Simulation summary

Within LAK on r2SCAN geometries, an O atom (bonded to 1 Ga and 2 Zn at 1.83 to 1.93 Å) in amorphous InGaZnO4 generated with a cooling rate of 3 K/ps (defect-free, quenched sample 1) (remark: such values missed their lab check; a learned potential made the glass) is found to have a C_Q (e²qQ/h) of ¹⁷O of 3.08 MHz.